First-principles data

compound  space group  case  functional  remark  result
HgCu2SiTeS3  No. 8  point defect La_Hg  r2SCAN with HSE06 band edges  further charges may be stable  (+/-) CTL above the VBM 1.10 eV; (+/-) CTL below the CBM 0.11 eV
Zn5NbTi6  No. 65  (010) facet, terminated by Ti2Zn2 over Ti2NbZn  r²SCAN  -  direction-averaged surface stress (tensile positive) 0.8 N/m
TiBaF6  No. 166  point defect Ga_Ti, growth conditions most conducive to defect formation  r2SCAN with HSE06 band edges  further charges may be stable  formation energy for E_F in the middle of the band gap -0.02 eV
rhombohedral BiBaO3  -  (0001) facet, terminated by a half-occupied layer of Bi over BaO3, from the bulk band edges  HSE06  -  electron affinity (EA) 3.18 eV
Cu2CdSnSe3S  Cm  S vacancy, in the growth that favours it most  r2SCAN with HSE06 band edges  further charges may be stable  charge-state 0 formation energy (E_F at the VB maximum) 1.08 eV
CaCs2F4  No. 139  point defect v_Ca×, Ca-rich regime  r²SCAN  -  formation enthalpy 13.87 eV
CaV0.25Mn0.75O3  Pnma  random alloy  r2SCAN+U  -  mean magnitude of m_s(Mn) inside atomic spheres 2.66 μB; mean magnitude of m_s(V) inside atomic spheres 0.25 μB
C49 HfGe2  -  (010) facet, terminated by Ge over Hf  r²SCAN  -  surface formation energy 1.30 J m-2
LiTaO3  -  Ag migration by the interstitial mechanism, rhombohedral, charge +1  HSE06  this method missed its lab check  migration barrier in all three dimensions 2.03 eV
alpha-SnO  No. 129  Na_Sn-K_Sn complex  r²SCAN  -  binding energy E_b (positive if bound) for K_Sn′ + Na_Sn′ ⇌ (K_Sn–Na_Sn)′′ -0.18 eV
Wadsley–Roth VNb9O25  -  (100) facet, terminated by a half-occupied layer of O over NbO2, from the bulk band edges  HSE06  -  valence band maximum below the vacuum level 8.29 eV
Cu2Ba4O7  No. 14  (100) facet, terminated by Ba2O2 over Cu2O3, from the bulk band edges  r²SCAN  -  valence band maximum below the vacuum level 3.02 eV